Simulation summary

Within r²SCAN+rVV10, a free-standing Hf0.5Zr0.5O2 slab (parent phase: polar orthorhombic Pca21, orientation: (101), cation layers: 8) ([001] polar axis, Hf and Zr on alternating atomic planes, H2O adsorbed on both surfaces at 3 per 37 Å² each) (remark: not checked against measurements; includes the effect of the field from its faces' net charge; it may have no barrier to the lower form; only metastable) is found to have a surface excess stress per side of the slab, parallel to the 5.04 Å cell axis (negative if compressive) of -1.00 N/m, an excess stress per surface transverse to the 5.04 Å cell edge (positive values tensile) of -1.13 N/m and a magnitude of the shear component of the excess stress per face along the 5.04 Å axis of 0.68 N/m.